Calculations on NbBiCs4Cl12 (R-3m) with PBE (remark: without LO-TO splitting) yield a top zone-centre optical mode of 345 cm⁻¹.
With MACE-MPA-0 (machine-learned potential), we obtain for NiSiC (F-43m) (remark: without LO-TO splitting) a top zone-centre optical mode of 349 cm⁻¹.